Calculated properties

Calculations on the (10-10) face of Rh3 Si1 Y2 (space group No. 194) (4.7 Å thick film) with SG4 (remark: doubtful: it includes the strain energy of another functional's geometry) yield a surface energy of 1.90 J/m^2. With rMS-RPBEl, we obtain for Au1 Pd1 Ti2 Zr2 (space group No. 119) a formation energy per atom of -0.45 eV/atom. With HSE06+D3(BJ), we obtain for a bromine atom occupying a sulfur lattice site (BrS) (site 1 of 5) in Pt2 S10 Sn3 (space group No. 12) (1/30 substitution) (remark: doubtful: it includes the strain energy of another functional's geometry) a substitutional energy of 0.81 eV. Calculations on the (11-20) face of Al1 Pt2 Si1 Zn4 (space group No. 187) (4.2 Å thick film) with PBEsol yield an E_vac − E_F of 4.61 eV. With PBEsol, we obtain for La substituting for V in A15 V3Ge (space group Pm-3n) (1 in 24) a DOS near E_F (about ±0.4 eV) of 1.136 states/eV per atom. Calculations on Al3 Ir1 Mg2 (space group No. 194) with OFR2 yield a DOS near E_F (about ±0.4 eV) of 0.392 states/eV per atom. Calculations on an yttrium atom occupying a cadmium lattice site (YCd) in chalcopyrite CdSiAs2 (1/8 substitution) with r²SCANh yield a theoretical gap between the highest occupied and lowest unoccupied levels of 0.000 eV. Calculations on Se substituting for Te in Li2MnTeO6 (space group R3) (1 in 4) with PBEsol yield a total spin moment per cell of 12 Bohr magnetons and a maximum local spin moment of 2.449 Bohr magnetons.